## Cd1 Cu2 Ge1 S1 Se3 (Cm, monoclinic)
r²SCAN results
n(Cu 3d) per atom summed over filled states: 9.8
occupied Cu 3d band centre relative to the VBM: -1.90 eV
n(Cd 4d) per atom summed over filled states: 10
occupied Cd 4d band centre relative to the VBM: -9.01 eV
n(Ge 4s) per atom summed over filled states: 1.3
occupied Ge 4s band centre relative to the VBM: -10.29 eV

## Sr2PtAg3Sn4 (P-4m2)
r²SCAN results
Drude plasma frequency: 4.98 eV
root-mean-square Fermi velocity: 7.38 ×10⁵ m/s
ρλ: 15.4 ×10⁻¹⁶ Ω m²
minimum plasma frequency: 2.97 eV
largest principal value of ωp: 5.73 eV
electrical resistivity times electron mean free path (ρ·λ) for transport along the best axis: 11.9 ×10⁻¹⁶ Ω m²

## In1 La1 Sr1 (Pnma, orthorhombic)
r²SCAN results
(ρλ)_max (worst transport axis): 467 ×10⁻¹⁶ Ω m²

## Os1 Ta1 Te4 (Pmn2_1, orthorhombic)
r2SCAN+rVV10 results
DOS at EF: 0.36 per eV per atom

## Ag1 O3 Te1 (P2_1/m, monoclinic)
r²SCAN results
mean Ag Bader volume: 19.0 Å³
mean Te Bader volume: 11.8 Å³
mean O Bader volume: 12.8 Å³

## Ba3 Ir1 Sr2 (C2/c, monoclinic)
r2SCAN+rVV10 results
DOS at the Fermi level (SOC included): 0.90 per eV per atom

## Au4 Ca1 Si2 (Cmmm, orthorhombic)
r²SCAN results
reflectance trough wavelength: 520 nm
reflectance at the dip: 46 %

## Cd1 F6 K1 Rb2 (P-1, triclinic)
r²SCAN results
Js: 0.062 T
degree of spin polarisation at the Fermi energy: -100 %